Calculations on Ag2SbGaSe4 (#39) with MVS yield an average electron effective mass of 0.84 mₑ.
With PBEsol, we obtain for ilmenite SnCdO3 (#148) (+2.4% uniaxial strain along [1-100], other dimensions held) an average electron effective mass of 0.16 mₑ.
With r²SCAN, we obtain for InBiCl6 (#148) an average electron effective mass of 0.88 mₑ.
With TASK, we obtain for ZnSiPSb (Cc) (on the lattice of ZnSiPAs) an average electron effective mass of 0.34 mₑ.
With PBEsol, we obtain for AlBN2 (#115) (+1.5% biaxial strain in the (110) plane) an average electron effective mass of 0.42 mₑ.
Calculations on C6H8B2O4 (#2) (-1.2% biaxial strain in the (010) plane) with r2SCAN+D3(BJ) yield an average electron effective mass of 1.36 mₑ.
Calculations on BiFeO3 (P4mm) (-1.5% uniaxial strain along [100]) with rev-vdW-DF2 yield an average electron effective mass of 1.65 mₑ.
Calculations on Cd2Zn2SSe2Te (#38) with vdW-DF-C09 yield an average electron effective mass of 0.07 mₑ.
Calculations on SnNa2Cl4 (#65) with PBEsol (remark: doubtful) yield an average electron effective mass of 0.67 mₑ.
Calculations on C4HN5 (#14) (+1.5% uniaxial strain along [100]) with rVV10 yield an average electron effective mass of 2.66 mₑ.
With r²SCAN, we obtain for HgMg4S2Te3 (#8) an average electron effective mass of 0.24 mₑ.
With r2SCAN+D3(BJ), we obtain for H2GaCl5 (#1) an average electron effective mass of 0.86 mₑ.
With r2SCAN+D3(BJ), we obtain for C6H11NO2 (#33) (at 2 GPa) an average electron effective mass of 1.89 mₑ.
Calculations on LaZrNO2 (Pmma) with PBEsol yield an average electron effective mass of 0.49 mₑ.
Calculations on Al7InAs8 (#25) with TASK (remark: doubtful) yield an average electron effective mass of 0.33 mₑ.
With SCAN+rVV10, we obtain for trigonal Se (#152) (+1.5% shear strain between [11-20] and [0001]) (remark: doubtful: it relaxed to a cell whose proportions differ from the given one's by over 8%) an average electron effective mass of 0.21 mₑ.
Calculations on Be4RbP3 (#166) with PBEsol yield an average electron effective mass of 0.34 mₑ.
With SG4, we obtain for C8H4N2S2 (#14) (at 2 GPa) (remark: doubtful) an average electron effective mass of 4.29 mₑ.
With PBEsol, we obtain for wurtz-kesterite ZnCu2SiS4 (-0.5% uniaxial strain along [100]) an average electron effective mass of 0.21 mₑ.
Calculations on C5H3IN2O2 (P1) (at 4 GPa) with LDA (remark: doubtful) yield an average electron effective mass of 1.33 mₑ.
Calculations on HgN3 (#14) (at 0.5 GPa) with rev-vdW-DF2 yield an average electron effective mass of 1.60 mₑ.
With r2SCAN+rVV10, we obtain for SrClI (#12) (on the lattice of CaClI) an average electron effective mass of 0.61 mₑ.
With HISS, we obtain for urea phase IV (CH4N2O) (at 1 GPa) an average electron effective mass of 1.96 mₑ.
With vdW-DF, we obtain for Al2ScLaO6 (#44) (+0.8% biaxial strain in the (001) plane) an average electron effective mass of 1.76 mₑ.